First-principles data

Task: estimate the HSE06+SOC result for free carriers (electrons) in Ca2Sb (calcium antimonide) (space group I4/mmm).
Answer: Seebeck coefficient at 900 K (doping 1e+18 per cm³) -188 μV/K, Seebeck coefficient at 900 K (doping 1e+19 per cm³) -218 μV/K, Seebeck coefficient at 900 K (doping 1e+20 per cm³) -226 μV/K and Seebeck coefficient at 900 K (doping 1e+21 per cm³) -90 μV/K

Task: estimate the r²SCAN+SOC result for hole transport in K5La4Si4O16F (space group I-4) (remark: The holes are so heavy that they may hop rather than move in bands, which the calculation assumes).
Answer: Seebeck coefficient at 900 K (doping 1e+18 per cm³) 893 μV/K, Seebeck coefficient at 900 K (doping 1e+19 per cm³) 694 μV/K, Seebeck coefficient at 900 K (doping 1e+20 per cm³) 496 μV/K and Seebeck coefficient at 900 K (doping 1e+21 per cm³) 299 μV/K

Task: estimate the HSE06+SOC result for hole transport in Bi6Ti3TeO18 (space group P1).
Answer: Seebeck coefficient at 900 K (doping 1e+18 per cm³) 805 μV/K, Seebeck coefficient at 900 K (doping 1e+19 per cm³) 606 μV/K, Seebeck coefficient at 900 K (doping 1e+20 per cm³) 408 μV/K and Seebeck coefficient at 900 K (doping 1e+21 per cm³) 209 μV/K

Q: What does r²SCAN+SOC give for electrons in Cu2CdSiSeS3 (space group Cm)?
A: The Seebeck coefficient at 900 K (doping 1e+18 per cm³) is -438 μV/K, the Seebeck coefficient at 900 K (doping 1e+19 per cm³) is -248 μV/K and the Seebeck coefficient at 900 K (doping 1e+20 per cm³) is -104 μV/K.